DFT results

- HfO2:Zr (3.2 nm, uncomplexed Zr) on SiO2 (1.6 nm): HSE06 hybrid DFT E_b 0.000 eV